DFT results

interstitial Cl in amorphous Ga-Zn-O with an Ga/Zn atomic ratio of 2/1, at a site where it rests at charge -1 as a chloride ion, with Cl bonded to Zn at 2.31 Å, Zn at 2.40 Å, Fermi level at the conduction band minimum, against ½Cl2 | DD-PBE0 (remark: a learned potential made the glass; not checked against measurements; one site in one model) | formation energy in charge state -1 -2.03 eV
Si vacancy near the interface of HfO₂/SiO₂ on (001)-oriented Si, 4.4 Å into the Si from interface 1, the upper (001) face of Si against SiO2, at a site bonded to 4 Si, Fermi level at the VBM of Si, against Si | DFT (r2SCAN) (remark: one site in one model; a nearby site is lower; a lower state of another sort isn't counted; not checked against measurements) | defect formation energy in charge state +1 3.92 eV | defect formation energy in charge state -1 4.31 eV
a Si vacancy near the interface of SiO2 on relaxed Si0.75Ge0.25(001), 3.8 Å into the Si0.75Ge0.25 from interface 1, at a site bonded to 1 Ge + 3 Si, Fermi level at the VBM of Si0.75Ge0.25, against Si | hybrid DFT (HSE06) (remark: one site in one model; includes a wider rearrangement of the stack; the carrier is trapped on other atoms nearby; its rebonding leaves an atom further out short of a bond; the defect moves or rebonds away from this site; not checked against measurements) | defect formation energy in charge state -2 4.42 eV
interstitial Si near the interface of SiO2 on Si(001) (model 3), 2.3 Å into the amorphous SiO2 from interface 1, bonded to 2 O + 2 Si at charge +2, bonded to 3 Si at charge -2, Fermi level at the VBM of Si, against Si | HISS (remark: one site in one model; includes a wider rearrangement of the stack; the defect moves or rebonds away from this site; its depth differs with its charge; not checked against measurements) | defect formation energy in charge state +2 1.41 eV | defect formation energy in charge state +1 1.70 eV
COOH adsorbed on the (0001) face of ruthenium with an existing adlayer of 2.5 acac/nm², 1.59 nm² cell, acac: acetylacetonate | rev-vdW-DF2 (remark: this method missed its lab check on clean surfaces) | formation energy E_f with respect to gaseous H₂O, CH₄ and H₂ 1.13 eV
near-interfacial V_Si center in a Si₂N₂O-on-Si(001) stack, 9.0 Å into the Si from interface 2, at a site bonded to 4 Si, Fermi level at the VBM of Si, against Si | hybrid DFT (HSE06) (remark: one site in one model; the defect moves or rebonds away from this site; not checked against measurements) | defect formation energy in charge state -1 4.72 eV | defect formation energy in charge state -2 5.65 eV
CH3CHOH adsorbed on Ir(111) precovered with 2.9 PF3 per nm², 1.03 nm² cell | RPBE//rev-vdW-DF2 (remark: the same calculation in rev-vdW-DF2 missed its lab check on clean surfaces) | formation energy E_f with respect to gaseous CH₄, H₂O and H₂ 2.36 eV | ΔΔE_ads vs. clean surface (positive = weaker binding) 0.02 eV
F interstitial in amorphous In-Ga-Zn-O (In:Ga:Zn = 4:1:1), at a site where it rests at charge -1 as a fluoride ion, with F bonded to In at 2.08 Å, In at 2.16 Å, In at 2.27 Å, Fermi level at the conduction band minimum, against ½F2 | HISS (remark: a learned potential made the glass; not checked against measurements; one site in one model) | formation energy in charge state -1 -3.84 eV